DFT results

The (110) face of Mo2TaTi in P4mm, no. 99 (6.7 Å thin film) was studied in r2SCAN, where its density of states within about 0.2 eV of the Fermi level equals 1.199 states/eV per atom.
The (100) face of In2ZnAg4 in C2/m, no. 12 (5.8 Å thin film) was studied in BEEF-vdW (remark: doubtful), where its density of states within about 0.2 eV of the Fermi level equals 0.451 states/eV per atom.